First-principles data

Pd7In (space group I4/mmm, No. 139), uniaxial [001] strain of -3% / GFN1-xTB (tight binding) / strain-induced change in total energy 3.010 meV per atom / σ_uniaxial (tensile > 0) -1.489 GPa
AgHg2GaTe4 (space group I-42m, No. 121), -1.5% (001) biaxial strain / PET-OMat-S (machine-learned potential) / strain-induced change in total energy 1.862 meV per atom / ⟨σ∥⟩ (tension positive) -0.596 GPa
scheelite-type barium tungsten oxide (space group I41/a, No. 88), uniaxial [001] strain of -3.6% / DFT (PBEsol) / strain-induced change in total energy 4.458 meV per atom / σ_uniaxial (tensile > 0) -2.142 GPa
Li3PSe4 (space group Pmn21), -2.4% biaxial strain in the (010) plane, other dimensions held / PET-MAD-S 1.6+D3(BJ) (machine-learned potential) / strain-induced change in total energy 5.781 meV per atom / ⟨σ∥⟩ (tension positive) -1.805 GPa
ZnGaAsS (space group R3m, No. 160), -0.8% (0001) biaxial strain / PET-MAD-S 1.6 (machine-learned potential) / strain-induced change in total energy 1.328 meV per atom / ⟨σ∥⟩ (tension positive) -1.237 GPa
LiIn5S4Se4 (space group P-42m, No. 111), uniaxial [110] strain of -2% / DFT (r2SCAN) / strain-induced change in total energy 2.257 meV per atom / σ_uniaxial (tensile > 0) -1.314 GPa
beta-cristobalite silicon(IV) oxide (space group I-42d, No. 122), -2.4% (100) biaxial strain / BKS (force field) (remark: doubtful) / strain-induced change in total energy 4.440 meV per atom / ⟨σ∥⟩ (tension positive) -1.639 GPa
YLuAu6 (space group Pmm2, No. 25), uniaxial [001] strain of -0.75% / PET-OMat-S (machine-learned potential) / strain-induced change in total energy 0.369 meV per atom / σ_uniaxial (tensile > 0) -0.736 GPa
Sc3TaCo4 (space group P4/mmm, No. 123), (001) biaxial strain, ε∥ = +2%, ε⊥ = 0 / MACE-MPA-0 (machine-learned potential) / strain-induced change in total energy 11.87 meV per atom / ⟨σ∥⟩ (tension positive) 6.049 GPa
Sn4SeS3 (space group Pm, No. 6), -1.2% (010) biaxial strain / DFT (PBEsol) / strain-induced change in total energy 1.571 meV per atom / ⟨σ∥⟩ (tension positive) -0.857 GPa
K2PbCd2Te4 (space group C2/m, No. 12), uniaxial [100] strain of -1% / SevenNet-l3i5 (machine-learned potential) / strain-induced change in total energy 0.301 meV per atom / σ_uniaxial (tensile > 0) -0.263 GPa
Hg2Zn3S2Te3 (space group R3m, No. 160), uniaxial [1-100] strain of -1.5% / Stillinger-Weber (force field) / strain-induced change in total energy 1.258 meV per atom / σ_uniaxial (tensile > 0) -0.998 GPa
Ga5Al3P8 (space group Amm2), -3% uniaxial strain along [001] / DFT (PBEsol) / strain-induced change in total energy 5.161 meV per atom / σ_uniaxial (tensile > 0) -2.577 GPa
Ba2NiPtRu2Ge4 (space group P-4m2, No. 115), (001) biaxial strain, ε∥ = +2.25%, ε⊥ = 0 / DFT (PBEsol) (remark: doubtful) / strain-induced change in total energy 12.66 meV per atom
PdIn2Br4Cl2 (space group I4/mmm, No. 139), uniaxial [001] strain of -0.5% / r2SCAN-L / strain-induced change in total energy 0.134 meV per atom / σ_uniaxial (tensile > 0) -0.090 GPa
Ti6Fe2Co3Ir (space group I4mm, No. 107), -1.5% (110) biaxial strain / MACE-MPA-0 (machine-learned potential) / strain-induced change in total energy 3.713 meV per atom / ⟨σ∥⟩ (tension positive) -2.880 GPa
InAl3SbAs3 (space group P3m1, No. 156), -2% (0001) biaxial strain / PET-MAD-S 1.6 (machine-learned potential) / strain-induced change in total energy 8.902 meV per atom / ⟨σ∥⟩ (tension positive) -2.838 GPa
GeSi2O6 (space group C222, No. 21), +1.6% (001) biaxial strain / PET-OMAD-S (machine-learned potential) / strain-induced change in total energy 2.650 meV per atom / ⟨σ∥⟩ (tension positive) 1.804 GPa
Ruddlesden–Popper Sr3Ti2O7, -0.75% (100) biaxial strain / MACE-MPA-0+D3(BJ) (machine-learned potential) / strain-induced change in total energy 1.400 meV per atom / ⟨σ∥⟩ (tension positive) -2.341 GPa
PdN2F14 (space group I4/m, No. 87), +4.5% (001) biaxial strain / rev-vdW-DF2 / strain-induced change in total energy 3.048 meV per atom / ⟨σ∥⟩ (tension positive) 0.913 GPa
Sc6Bi2SbTe3 (space group C2/m), -4.5% biaxial strain in the (001) plane / PET-MAD-S 1.6 (machine-learned potential) / strain-induced change in total energy 31.62 meV per atom / ⟨σ∥⟩ (tension positive) -4.499 GPa
Sn2Pb3Si3 (space group Amm2, No. 38), -0.75% (001) biaxial strain / PET-MAD-S 1.6 (machine-learned potential) / strain-induced change in total energy 0.764 meV per atom / ⟨σ∥⟩ (tension positive) -0.523 GPa
LiTiPb2O6 (space group R3, No. 146), uniaxial [1-100] strain of -3% / SevenNet-0 (machine-learned potential) / strain-induced change in total energy 4.578 meV per atom / σ_uniaxial (tensile > 0) -3.752 GPa
CsInI3 (space group R-3, No. 148), +1.5% (0001) biaxial strain / DFT (PBEsol) / strain-induced change in total energy 1.442 meV per atom / ⟨σ∥⟩ (tension positive) 0.378 GPa
ZrMnPt2 (space group Pmmm), -0.5% biaxial strain in the (001) plane / PET-OMat-S (machine-learned potential) (remark: not the ground state) / strain-induced change in total energy 0.429 meV per atom / ⟨σ∥⟩ (tension positive) -0.869 GPa
AlB2-type ZrB2 (space group P6/mmm), -1% uniaxial strain along [0001] / SevenNet-l3i5 (machine-learned potential) / strain-induced change in total energy 1.214 meV per atom / σ_uniaxial (tensile > 0) -3.778 GPa
InGa3AlSb5 (space group Cm, No. 8), uniaxial [1-100] strain of -1.5% / PET-MAD-S 1.6 (machine-learned potential) / strain-induced change in total energy 1.529 meV per atom / σ_uniaxial (tensile > 0) -1.047 GPa
Cs2UO4 (caesium uranate) (space group I4/mmm, No. 139), +2.25% (001) biaxial strain / DFT (r2SCAN) / strain-induced change in total energy 9.237 meV per atom / ⟨σ∥⟩ (tension positive) 3.033 GPa
SbS (space group P-3m1, No. 164), -1% (0001) biaxial strain / r2SCAN+D4 / strain-induced change in total energy 1.496 meV per atom / ⟨σ∥⟩ (tension positive) -0.931 GPa
A15 niobium-three-tin (space group Pm-3n, No. 223), under uniaxial strain of +2.4% in the [001] direction, other dimensions fixed / MACE-MPA-0 (machine-learned potential) / strain-induced change in total energy 7.476 meV per atom / σ_uniaxial (tensile > 0) 5.157 GPa
VCoGe2 (space group P4/nmm, No. 129), +1% (001) biaxial strain / SevenNet-l3i5 (machine-learned potential) / strain-induced change in total energy 1.905 meV per atom / ⟨σ∥⟩ (tension positive) 2.120 GPa
Ge2Si3 (space group Imma, No. 74), +2% (010) biaxial strain / MACE-MPA-0 (machine-learned potential) / strain-induced change in total energy 8.528 meV per atom / ⟨σ∥⟩ (tension positive) 3.096 GPa